Calculated properties

Crystal, System, Theory, Remark, "net GPC (Pt, 200 °C) [atoms/nm²]"
thermal ALD cycle Pt(CH2CHCH2)2 / purge / (CH3)2NNH2 / purge for Pt on Pt(111), "doses: 10 Pa for 2 s then 100 Pa for 10 s, with 5 s purges", a mean-field microkinetic model on rev-vdW-DF2 (worse than guessing on published processes), "this model missed its lab check; the precursor already loosens a ligand as it lands; the model has no sink for the precursor's carbon, so any that stays limits growth; no growth of Pt, with solid C favoured; that may be false, as this functional puts deposition too far uphill; a gap in growth may be false, as a full layer can jam in the model", 0.00